Relaxed structures from a DFT study of these cases:
- bulk wurtzite Ga0.67Sc0.33N; ordered alloy with zigzag chains of the rarer cation, stress-free
- bulk AlB2-type TiB2; stress-free
- a shorted capacitor of wurtzite Ga0.67Sc0.33N (0001) between B-ended TiB2(0001) electrodes; 8 cation planes thick, ordered alloy with zigzag chains of the rarer cation, AlB2-type TiB2 strained to fit the film, single domain

They can include metastable forms, forms that only their symmetry keeps from distorting, and reference structures, such as a clean host or a free molecule. Many lattices were held, and may come from another functional. Learned potentials proposed many of the starting structures, and made any amorphous part.

A periodic stack of film and electrode (32 B, 16 Ga, 24 N, 8 Sc and 12 Ti atoms), relaxed in r2SCAN+rVV10 with its third lattice vector free:
92
Lattice="5.7246 0 0 -2.8623 4.9581 0 1.1541 2.219 33.0052" pbc="T T T"
Ga 2.753 1.845 0.056
Ga 0.191 3.13 0.124
N 2.676 4.914 1.88
N 2.904 1.75 1.983
N 0.031 3.144 2.037
Sc -0.988 4.925 2.434
Ga 4.731 1.607 2.607
Ga 1.88 3.269 2.634
N 4.683 1.687 4.547
N 1.826 3.194 4.564
N -0.915 4.924 4.57
Ga 2.831 1.629 5.169
Ga -0.037 3.253 5.158
Sc 2.805 4.924 5.195
N 2.895 1.7 7.118
N 0.032 3.178 7.112
N 2.767 4.919 7.289
Ga 4.733 1.655 7.778
Ga 1.87 3.226 7.776
Sc -0.921 4.917 7.79
N 4.665 1.715 9.718
N 1.802 3.16 9.717
N -0.904 4.916 9.892
Sc 2.763 4.916 10.349
Ga 2.838 1.656 10.393
Ga -0.024 3.219 10.394
N 2.912 1.726 12.326
N 0.05 3.148 12.327
N 2.737 4.916 12.461
Sc -0.921 4.916 12.899
Ga 4.735 1.648 13.004
Ga 1.873 3.225 13.004
N 4.668 1.726 14.943
N 1.806 3.156 14.943
N -0.87 4.921 14.987
Sc 2.81 4.921 15.483
Ga 2.83 1.628 15.597
Ga -0.032 3.256 15.596
N 2.867 1.694 17.548
N 0.006 3.194 17.547
N 2.74 4.925 17.559
Ga 4.732 1.62 18.149
Ga 1.871 3.272 18.15
Sc -0.991 4.922 18.362
B 1.877 1.602 20.438
B 4.742 1.607 20.421
B 1.88 3.26 20.42
B 4.738 3.264 20.434
B 0.445 4.093 20.439
B 3.317 4.084 20.442
B 0.446 5.733 20.435
B 3.318 5.739 20.448
Ti 0.446 2.439 22.021
Ti 3.308 2.427 22.028
Ti 1.886 4.912 22.016
Ti -0.982 4.912 22.073
B 1.88 1.608 23.689
B 4.743 1.606 23.685
B 1.88 3.259 23.683
B 4.742 3.256 23.686
B 0.45 4.085 23.692
B 3.31 4.086 23.692
B 0.45 5.738 23.688
B 3.31 5.738 23.691
Ti 3.311 2.431 25.333
Ti 6.173 2.433 25.332
Ti 1.88 4.912 25.327
Ti 4.743 4.908 25.333
B 1.878 3.26 26.973
B 4.743 3.258 26.96
B 0.45 4.085 26.999
B 3.309 4.086 26.978
B 0.45 5.734 26.968
B 3.311 5.736 26.984
B -0.983 6.563 26.973
B 1.881 6.56 26.98
Ti 3.303 2.431 28.568
Ti 6.177 2.427 28.607
Ti 4.739 4.912 28.604
Ti 1.889 4.912 28.668
N 4.781 3.277 30.104
B 0.447 5.76 30.209
B -1.029 6.514 30.241
B 1.914 3.211 30.327
B 3.396 4.025 30.309
B 1.885 6.659 30.327
B 3.277 5.714 30.378
B 0.368 4.061 30.776
B 3.027 2.129 31.301
N 0.103 4.037 32.307
N 0.369 7.147 32.722
Sc 3.814 7.092 32.751
